Simulation summary

missing In atom near the interface of an Al2O3 film on In0.5Ga0.5As(110), 2.6 Å deep in In0.5Ga0.5As at the lower interface 2, In0.5Ga0.5As(110)/Al2O3, 4 As neighbours / HSE06 (remark: one site in one model; one charge is only metastable; the defect moves or rebonds away from this site; includes a wider rearrangement of the stack; not converged with the cell's size; an unsure charge correction; this method missed its lab check) / ε(+1/-1) − E_VBM, In0.5Ga0.5As -0.22 eV / Ec − E(+1/-1), In0.5Ga0.5As 0.74 eV / thermodynamic transition level ε(+1/-1) relative to the valence band maximum of amorphous Al2O3 3.08 eV / CTL (+1/-1) depth below the a-Al2O3 CBM 2.35 eV